First-principles data

Task: estimate the HSE06, as a correction to r2SCAN+rVV10 result for AsBO6Si(1 0 0) [P2_12_12_1] (against: CdTe).
Answer: ionisation potential at the HSE06 level 11.00 eV and HSE06 electron affinity 4.25 eV

Q: What does HSE06, as a correction to r2SCAN give for InO10Tl3Zr2(0 1 3) [P2_1/m] (against: water) (remark: about 0.4 eV less on a face of like energy)?
A: The ionisation potential at the HSE06 level is 7.75 eV and the HSE06 electron affinity is 5.87 eV.

Task: estimate the HSE06, with the vacuum from r2SCAN+rVV10 result for Br3Sm(0 1 0) [Cmcm] (remark: 4f levels left out).
Answer: ionisation potential at the HSE06 level 7.47 eV and HSE06 electron affinity 3.79 eV

Task: estimate the HSE06, as a correction to r2SCAN+rVV10 result for O4PtV(1 0 0) [I4_1md].
Answer: ionisation potential at the HSE06 level 6.97 eV and EA (HSE06, most stable surface) 4.88 eV

Q: What does HSE06, as a correction to r2SCAN+rVV10 give for Ca5Cl2Ga12H8O8S12(0001) [P-3m1]?
A: The ionisation potential at the HSE06 level is 9.30 eV and the EA (HSE06, most stable surface) is 8.06 eV.

Task: estimate the HSE06, as a correction to r2SCAN+rVV10 result for As7BiGa8(1 1 0) [F-43m].
Answer: ionisation potential at the HSE06 level 4.90 eV and HSE06 electron affinity 4.25 eV

Task: estimate the HSE06, as a correction to r2SCAN+rVV10 result for AsBaFSr(1 0 2) [P2_1/c] (remark: about 0.5 eV less on a face of like energy).
Answer: ionisation potential at the HSE06 level 3.26 eV and EA (HSE06, most stable surface) 0.89 eV

Measurements on PbSe (Fm-3m) find an electron affinity of 4.2 eV.
Q: What does HSE06, as a correction to r2SCAN+rVV10 give for PbSe(0 1 0) [Cmcm] (remark: the crystal distorts in a learned potential)?
A: The ionisation potential at the HSE06 level is 4.61 eV and the HSE06 electron affinity is 3.42 eV.

Task: estimate the HSE06, as a correction to r2SCAN+rVV10 result for the (001) surface of Cd10P2O4S9F4 [I-4].
Answer: ionisation potential at the HSE06 level 8.04 eV and HSE06 electron affinity 5.73 eV

Task: estimate the HSE06, as a correction to r2SCAN+rVV10 result for ClHInN(0001) [P-3m1].
Answer: ionisation potential at the HSE06 level 8.04 eV and EA (HSE06, most stable surface) 4.85 eV

Q: What does HSE06, as a correction to r2SCAN give for the (001) surface of GeNb2Mo2S8 [Cmce] (against: TiO2)?
A: The ionisation potential at the HSE06 level is 4.99 eV and the HSE06 electron affinity is 3.87 eV.

Task: estimate the HSE06, as a correction to r2SCAN+rVV10 result for the (001) surface of Bi6MoO9Cl6 [C2/m].
Answer: ionisation potential at the HSE06 level 8.96 eV and HSE06 electron affinity 5.77 eV